First-principles data

## lithium tetrachloroaluminate [No. 112]
r2SCAN results
net spin moment: 0.00 μB per atom

## AcGaN [R-3m], (11-20) surface
r2SCAN results
surface formation energy: 0.95 J/m2

## CdMgTe$_{2}$ [No. 115]
r²SCANh results
theoretical E$_{gap}$: 2.50 eV

## In$_{2}$AuNi [No. 164]
r2SCAN results
net spin moment: 0.00 μB per atom